Calculated properties

PBEsol gives kesterite CuAgZnSnSe$_4$ a ΔE$_f$ of -0.33 eV atom⁻¹.

PET-OMAD-S (machine-learned potential) predicts that CaTlSbCl$_6$ (P312, No. 149) has a ΔE$_f$ of -1.44 eV atom⁻¹.

r2SCAN-L predicts that Mo$_3$SSe$_3$Te$_2$ (P3m1, No. 156) (remark: doubtful: it includes the strain energy of another functional's geometry) has a ΔE$_f$ of -0.38 eV atom⁻¹.

rev-vdW-DF2 gives ordered Cs$_3$Au$_2$Br$_{0.5}$Cl$_{0.5}$ (I4/mmm, No. 139) a ΔE$_f$ of -0.89 eV atom⁻¹.

MS-B86bl predicts that Zr$_3$Cu$_4$Ga$_2$ (P$\bar{6}$2m, No. 189) has a ΔE$_f$ of -0.42 eV atom⁻¹.

WC predicts that CsCdSb (P6$_3$/mmc, No. 194) (remark: doubtful: it includes the strain energy of another functional's geometry) has a ΔE$_f$ of -0.38 eV atom⁻¹.

LDA predicts that InMgF$_3$ (Pm$\bar{3}$m, No. 221) has a ΔE$_f$ of -2.91 eV atom⁻¹.

r2SCAN+D4 gives InGa$_5$Sb$_6$ (P3m1, No. 156) a ΔE$_f$ of -0.19 eV atom⁻¹.

MACE-MPA-0+D3(BJ) (machine-learned potential) predicts that LiInS$_2$ (R$\bar{3}$m, No. 166) has a ΔE$_f$ of -1.04 eV atom⁻¹.

PBEsol gives GaAl$_2$P$_2$Sb (P3m1, No. 156) a ΔE$_f$ of -0.34 eV atom⁻¹.

r2SCAN+rVV10+SOC gives Zr$_2$MoCu (Fm$\bar{3}$m, No. 225) a ΔE$_f$ of -0.06 eV atom⁻¹.

PBEsol gives PdNiGe (P4/nmm, No. 129) a ΔE$_f$ of -0.51 eV atom⁻¹.

vdW-DF-C09 gives ordered SnS$_{0.2}$Se$_{0.6}$Te$_{0.2}$ (R3m, No. 160) (remark: doubtful: it includes the strain energy of another functional's geometry) a ΔE$_f$ of -0.51 eV atom⁻¹.

r2SCAN gives Ta$_4$MoC$_4$ (I4/m, No. 87) a ΔE$_f$ of -0.67 eV atom⁻¹.

r2SCAN gives Nb$_6$PtAg (Pm$\bar{3}$, No. 200) a ΔE$_f$ of -0.14 eV atom⁻¹.

LDA gives Ba$_3$MgO (Pm$\bar{3}$m, No. 221) a ΔE$_f$ of -1.15 eV atom⁻¹.

LDA gives TaRhP (P-62m) (remark: doubtful: it includes the strain energy of another functional's geometry) a ΔE$_f$ of -0.87 eV atom⁻¹.

PET-OMat-S (machine-learned potential) gives RbBeBr2Cl (Cmc21) (remark: doubtful: it relaxed to a cell whose proportions differ from the given one's by over 8%) a ΔE$_f$ of -1.62 eV atom⁻¹.

PET-OMat-S (machine-learned potential) predicts that HgAs4Sb4S (R3m) (remark: doubtful: it relaxed to a cell whose proportions differ from the given one's by over 8%) has a ΔE$_f$ of 0.07 eV atom⁻¹.

r2SCAN predicts that RbPdO6Br (P312) has a ΔE$_f$ of -0.32 eV atom⁻¹.

PBEsol predicts that Mn$_2$AuGe (P4/mmm, No. 123) has a ΔE$_f$ of 0.05 eV atom⁻¹.

HSE06 gives Mg2Ni3Si (R-3m) a ΔE$_f$ of -0.47 eV atom⁻¹.

PBEsol predicts that CsRbAg2Te2 (P-3m1) has a ΔE$_f$ of -0.63 eV atom⁻¹.

WC gives TiNbGa$_6$ (P4/mmm, No. 123) a ΔE$_f$ of -0.39 eV atom⁻¹.

MS-B86bl predicts that Pt$_3$AuZn$_4$ (P4/mmm, No. 123) (remark: doubtful: it includes the strain energy of another functional's geometry) has a ΔE$_f$ of -0.49 eV atom⁻¹.

SevenNet-l3i5 (machine-learned potential) gives NbWRu6Si4 (I4/mmm) a ΔE$_f$ of -0.49 eV atom⁻¹.

SevenNet-l3i5 (machine-learned potential) gives Ti$_6$AlSb$_2$ (P$\bar{6}$2m, No. 189) (remark: doubtful: it relaxed to a cell whose proportions differ from the given one's by over 8%) a ΔE$_f$ of -0.39 eV atom⁻¹.

r2SCAN+D3(BJ) predicts that ReSSe (P3m1, No. 156) has a ΔE$_f$ of -0.28 eV atom⁻¹.

LDA gives WCo$_2$Al$_3$ (P4/mmm, No. 123) a ΔE$_f$ of -0.40 eV atom⁻¹.

vdW-DF-cx predicts that CsMgZnBO3Br2 (R3) has a ΔE$_f$ of -2.18 eV atom⁻¹.

r2SCAN+rVV10 gives Sc2S (P63/mmc) a ΔE$_f$ of -1.37 eV atom⁻¹.

PBEsol gives BaCu (R$\bar{3}$m, No. 166) a ΔE$_f$ of -0.04 eV atom⁻¹.